First-principles data

## CsCuTe4 [P212121]
r2SCAN+rVV10 results
absolute ratio of negative- to positive-Grüneisen mode contributions to thermal expansion at 300 K, calculated with r²SCAN: 0.00 %